Relaxed structures from a DFT study of F on O's site next to Y on Hf's site in HfSiO4 (I41/amd)

They can include metastable forms, forms that only their symmetry keeps from distorting, and reference structures, such as a clean host or a free molecule. Many lattices were held, and may come from another functional. Learned potentials proposed many of the starting structures, and made any amorphous part.

A supercell with the defect (1 F, 29 Hf, 119 O, 30 Si and 1 Y atoms, charge -1, net moment 1 μB), relaxed in HSE06:
180
Lattice="9.8718 3.2906 8.9562 3.2906 -9.8718 -8.9562 -3.2906 9.8718 -8.9562" pbc="T T T"
O -0.003 0.43 -16.754
Si -0.002 1.645 -15.673
O 1.213 -1.651 -15.267
O 1.206 1.645 -14.589
Hf 3.292 1.637 -14.177
O 3.27 -0.436 -13.776
O -0.016 3.721 -13.1
Si 3.306 -1.64 -12.688
Hf -0.019 1.648 -12.692
O 2.084 -4.922 -12.273
O 4.399 1.635 -12.298
O 2.005 1.66 -12.246
O 2.086 -1.647 -11.612
O 4.516 -1.611 -11.6
Si 3.289 -4.932 -11.183
Si 3.235 1.65 -11.187
Hf -0.004 4.931 -11.196
O -0.016 0.431 -10.777
O -0.031 2.862 -10.777
O 6.576 0.36 -10.738
O 6.585 2.883 -10.698
O 3.288 -6.147 -10.105
O 3.295 -3.715 -10.108
O 3.26 0.442 -10.1
O 3.275 2.863 -10.094
Hf 3.286 -8.228 -9.702
Hf 3.287 -1.626 -9.697
Si -0.007 1.648 -9.699
Si 6.578 1.615 -9.701
Hf 3.291 4.941 -9.69
O 5.363 -1.683 -9.267
O 1.216 -1.637 -9.303
O -1.219 4.943 -9.287
O 1.202 4.924 -9.3
O 5.371 4.95 -9.292
O 5.362 -4.965 -8.596
O 5.365 1.625 -8.608
O 7.796 1.61 -8.613
O 1.209 1.664 -8.62
O -1.213 8.212 -8.633
Hf 3.287 -4.934 -8.202
Si 6.582 -1.665 -8.193
Hf 3.291 1.7 -8.193
Si -0.001 4.932 -8.209
Si 6.58 4.935 -8.211
O 3.283 6.169 -7.894
O 3.296 -7.013 -7.795
O 3.28 -2.852 -7.799
O 3.291 -0.414 -7.797
O 3.292 3.79 -7.761
O 6.585 -2.876 -7.115
O 6.581 -0.444 -7.125
O -0.016 3.719 -7.129
O 6.591 3.715 -7.137
O 0.018 6.146 -7.13
O 6.564 6.146 -7.124
Hf 6.582 -4.953 -6.698
Si 3.289 -1.633 -6.723
Hf -0.002 1.645 -6.717
Hf 6.582 1.643 -6.724
Si 3.288 5.066 -6.675
Hf 0.006 8.229 -6.73
O 2.074 -4.948 -6.309
O 4.5 -4.931 -6.297
O 8.658 1.648 -6.305
O 2.077 1.655 -6.302
O 4.507 1.655 -6.299
O 2.052 8.254 -6.345
O 4.528 8.254 -6.349
O 4.511 -1.65 -5.651
O 2.081 -1.641 -5.638
O 8.66 -1.627 -5.648
O 2.058 4.873 -5.606
O 4.52 4.875 -5.607
O 8.65 4.938 -5.643
Si 3.29 7.679 -5.44
Si 3.283 -4.94 -5.224
Hf 6.588 -1.648 -5.23
Si 3.292 1.638 -5.224
Si 9.874 1.652 -5.229
Hf 0.007 4.931 -5.217
Hf 6.57 4.931 -5.223
O 6.573 -6.147 -4.816
O 6.583 -3.722 -4.802
O 0.006 0.434 -4.819
O 6.58 0.432 -4.817
O -0.012 2.857 -4.806
O 6.59 2.858 -4.814
O 0.039 7.01 -4.804
O 6.544 7.009 -4.804
F 3.293 9.23 -4.265
O 9.879 -3.657 -4.166
O 3.3 0.417 -4.154
O 3.287 -3.727 -4.147
O 9.876 0.444 -4.145
O 3.288 2.827 -4.12
O 9.869 2.865 -4.147
O 3.285 6.958 -3.973
Si 6.579 -4.939 -3.725
Hf 3.303 -1.655 -3.749
Hf 9.882 -1.629 -3.734
Si -0.002 1.64 -3.731
Si 6.584 1.644 -3.736
Hf 3.288 4.874 -3.688
Si 6.566 8.232 -3.734
O 1.279 -1.643 -3.302
O 5.376 -1.64 -3.342
O 7.805 -1.629 -3.338
O 1.218 4.919 -3.294
O 5.357 4.921 -3.296
O 7.782 4.944 -3.32
O 5.357 -4.947 -2.656
O 1.216 1.637 -2.654
O 5.37 1.648 -2.655
O 7.799 1.648 -2.657
O 7.782 8.221 -2.652
O 7.791 -4.934 -2.647
O 5.353 8.257 -2.648
Si 6.589 -1.639 -2.266
Hf 9.87 -4.953 -2.238
Hf 3.29 1.618 -2.237
Hf 9.878 1.652 -2.243
Si 6.578 4.942 -2.231
Hf 3.289 8.171 -2.181
O 3.305 -2.871 -1.833
O 9.881 -2.856 -1.84
O 3.301 -0.44 -1.834
O 9.888 -0.424 -1.833
O 3.287 3.693 -1.805
O 3.29 6.117 -1.759
O 6.581 -2.849 -1.195
O 6.584 -0.421 -1.193
O 6.589 3.727 -1.157
O 6.572 6.155 -1.152
O 6.605 10.304 -1.156
Si 3.29 -1.656 -0.758
Si 9.883 -1.646 -0.761
Hf 6.583 1.657 -0.755
Si 3.288 4.895 -0.709
Hf 6.585 8.233 -0.744
O 11.095 -4.915 -0.322
O 2.073 1.636 -0.342
O 4.5 1.639 -0.336
O 8.664 1.646 -0.342
O 4.509 8.189 -0.312
O 11.09 -1.654 0.328
O 4.506 -1.638 0.31
O 8.662 -1.633 0.304
O 8.654 4.932 0.339
O 4.506 4.898 0.359
Hf 6.583 -1.612 0.688
Si 3.283 1.639 0.746
Si 9.878 1.649 0.741
Hf 6.579 11.517 0.741
Hf 6.583 4.934 0.757
O 6.582 0.441 1.097
O 6.582 2.864 1.138
O 6.592 7.017 1.163
O 6.58 9.443 1.151
O 3.256 0.419 1.812
O 9.906 0.428 1.807
O 3.268 2.855 1.823
O 9.892 2.868 1.812
Hf 9.864 -1.64 2.224
Si 6.58 1.632 2.206
Si 6.588 8.235 2.237
O 7.795 4.952 2.647
O 5.37 4.955 2.654
O 5.322 1.622 3.219
O 7.838 1.623 3.216
O 7.802 8.254 3.315
Hf 9.867 1.641 3.729
Si 6.585 4.985 3.735
O 9.892 -0.438 4.132
O 6.585 3.815 4.837
Y 6.579 1.64 5.198
O 8.758 1.627 5.605
O 8.665 4.939 6.315
Si 9.922 1.643 6.713
O 9.887 2.856 7.8
